AgCu2I2Br2 (P-42m), 2 + 2 superlattice by GFN1-xTB (tight binding) -> average DOS within approximately ±0.4 eV of the Fermi level 1.871 states/eV per atom
silver tetrafluoroaurate (AgAuF₄) (Pmmn), m/n superlattice, m = 2, n = 2 by r2SCAN+D3(BJ) -> average DOS within approximately ±0.4 eV of the Fermi level 0.429 states/eV per atom
Ni₂GaSiGe₂ (P1) by HSE06 hybrid DFT -> average DOS within approximately ±0.4 eV of the Fermi level 0.196 states/eV per atom
Mg2Pt2AlGa (P-3m1), 2 + 2 superlattice by DFT (PBEsol) -> average DOS within approximately ±0.4 eV of the Fermi level 0.314 states/eV per atom
WNi₃ (P4/mmm) by OFR2 -> average DOS within approximately ±0.4 eV of the Fermi level 1.498 states/eV per atom
HfZrGe4 (Amm2), 1 + 1 superlattice by DFT (PBEsol) -> average DOS within approximately ±0.4 eV of the Fermi level 0.289 states/eV per atom
Ti₄AlGaO₂ (P3̄m1), m/n superlattice, m = 2, n = 2 by BEEF-vdW -> average DOS within approximately ±0.4 eV of the Fermi level 0.641 states/eV per atom
Ge₂SnPbC₂ (Imm2), m/n superlattice, m = 1, n = 1 by AM05 (remark: doubtful: the cells may differ in a second way, such as a distortion that only some of them made, so their differences needn't come from the stated change) -> average DOS within approximately ±0.4 eV of the Fermi level 0.270 states/eV per atom
CdPbZr₆ (P4/mmm), m/n superlattice, m = 1, n = 1 by HSE06 hybrid DFT -> average DOS within approximately ±0.4 eV of the Fermi level 0.668 states/eV per atom
MgCu₂SnTe₄ (P4̄2m) by r2SCAN meta-GGA -> average DOS within approximately ±0.4 eV of the Fermi level 0.206 states/eV per atom
Cu3Sn (P63/mmc) by PBEsol+D3 -> average DOS within approximately ±0.4 eV of the Fermi level 0.283 states/eV per atom
epsilon-tantalum mononitride (P6̄2m) by HSE06 hybrid DFT -> average DOS within approximately ±0.4 eV of the Fermi level 0.076 states/eV per atom